CsLiHgTe2 in I-4m2, Mn substituting for Li, 1 in 5 by DFT (PBEsol) (remark: doubtful: the moment doesn't fit the electron count, so bands are partly filled on this k-mesh) → total spin moment ms of the cell 4.907 μB, max. atomic spin moment ms 4.245 μB
Y2CrMnO6 in P21/c, neutral Mn-on-Y antisite, 40-atom cell by r²SCAN+rVV10 (remark: not the ground state) → total spin moment ms of the cell 32 μB, max. atomic spin moment ms 4.303 μB
rubidium tetracyanoborate (RbBC4N4) in I4_1/a, tetragonal, Si_B, 1/4 substitution by DFT (PBEsol) → total spin moment ms of the cell 1 μB, max. atomic spin moment ms 0.112 μB
spinel ZnGa2O4 in Fd-3m, Co substituting for Zn, 1 in 4 by DFT (r2SCAN) → total spin moment ms of the cell 3 μB, max. atomic spin moment ms 2.543 μB
Ru3IrCo3 in P3m1, trigonal, Mn_Ru (site 6 of 6), x_Mn = 5.56% by DFT (PBEsol) (remark: doubtful) → total spin moment ms of the cell 25.65 μB
LaBi3Fe4O12 in Pm, monoclinic, Fe_Bi (q = 0) (site 2 of 3), 40-atom supercell by r²SCAN+rVV10 → total spin moment ms of the cell 45 μB, max. atomic spin moment ms 4.057 μB
SrAlNbO5 in C2/c, Sn substituting for Al, 1 in 4 by vdW-DF-cx → total spin moment ms of the cell 0.925 μB, max. atomic spin moment ms 0.195 μB
Ba3HfTi2O9 in Amm2, orthorhombic, N_O (next to 2 Ti), x_N = 5.56% by DFT (r2SCAN) → total spin moment ms of the cell 1.002 μB, max. atomic spin moment ms 0.549 μB
Ca3C3Cl2 in Cmcm, Sc substituting for Ca (8-fold site), 1 in 12 by DFT (PBEsol) → total spin moment ms of the cell 1 μB, max. atomic spin moment ms 0.250 μB
ordered In0.25Ga0.75N in R3m, rhombohedral, V_Ga (q = 0) (site 1 of 3), 32-atom supercell by hybrid DFT (HSE06) (remark: doubtful: two programs disagree under PBEsol) → total spin moment ms of the cell 3 μB
stannite Cu2ZnGeS4 in I-42m, Fe substituting for Cu, 1 in 10 by DFT (r2SCAN) → total spin moment ms of the cell 3 μB, max. atomic spin moment ms 2.753 μB
K2SrSnCl6 in R3, rhombohedral, Ba_K (site 2 of 2), 1/6 substitution by DFT (PBEsol) → total spin moment ms of the cell 1 μB, max. atomic spin moment ms 0.241 μB
TlGaF6 in R-3, rhombohedral, Ge_Tl, 1/4 substitution by r²SCAN+D3(BJ)-ATM (remark: doubtful) → total spin moment ms of the cell 0.407 μB, max. atomic spin moment ms 0.035 μB
RbBaRhF6 in F-43m, cubic, Ca_Rb, 1/4 substitution by DFT-LDA (remark: doubtful: the moment doesn't fit the electron count, so bands are partly filled on this k-mesh) → total spin moment ms of the cell 0.689 μB, max. atomic spin moment ms 0.124 μB
ordered TlTe0.5S1.5 in Pnma, orthorhombic, Zn_Tl, 1/8 substitution by DFT (PBEsol) (remark: doubtful) → total spin moment ms of the cell 0.334 μB, max. atomic spin moment ms 0.093 μB
Li2TlBiCl6 in R-3, rhombohedral, Tl_i (q = 0), 30-atom supercell by AM05 → total spin moment ms of the cell 1 μB, max. atomic spin moment ms 0.639 μB